DFT results

We ran GW (G0W0 from r²SCAN) on orthorhombic GaBNP (Pmc21, #26) (-2.4% uniaxial deformation along [100]) and found that its calculated minimum direct band gap is 1.550 eV.

We ran SCAN on cubic TlPN2 (Fd-3m, #227) and found that its calculated minimum direct band gap is 1.197 eV.

When orthorhombic tritin tetroxide (Pbam, #55) (lattice parameters set to Pb3O4 values) is calculated with HSE06, the calculated minimum direct band gap is 2.328 eV.

We ran HSE06 on monoclinic Cd6Te5Se (Cm, #8) (+2.25% (010) biaxial strain) and found that its calculated minimum direct band gap is 1.142 eV, its energy difference ΔE with respect to the unstrained lattice is 7.029 meV atom⁻¹ and its half-trace of the in-plane stress tensor (compression negative) is 1.462 GPa.